Calculated properties

## Ga3B2P3Sb2 [R3m]
MS-B86bl results
remark: doubtful: it includes the strain energy of another functional's geometry
formation energy per atom: 0.04 eV per atom

## yttrium scandium antimonide Y5Sc3Sb8 [R-3m], neutral Sc-on-Y antisite defect (site 2 of 3), 32-atom cell
HSE06 results
calculated gap between the highest occupied and lowest unoccupied levels: 0.000 eV